{"formula": "Sr2YCu3O6", "case": "(101) film, about 11 Å thick (on the ordered crystal's own axes), with Ag for the outermost Cu", "xc": "HSE06 hybrid DFT", "computed band gap [eV]": 0.0}